First-principles data

Compound & Case & Theory & Remark & Vertical transition level for charge -2 to -1 above the VBM of 4H-SiC [eV] & Franck-Condon relaxation energy in charge state -1 after the vertical transition from -2 [eV] & Configuration coordinate displacement ΔQ for the -1/-2 transition [amu^½ Å] \\
\hline
C interstitial near the SiO$_2$/4H-SiC(11-20) interface & 4.7 Å into the amorphous SiO2 from interface 1, bonded to 2 O + 1 Si at charge +2, bonded to 1 O + 2 Si at charge -2 & DFT-HSE06 & one site in one model; one charge is only metastable; not converged with the cell's size; this method missed its lab check & 2.20 & 1.39 & 2.8 \\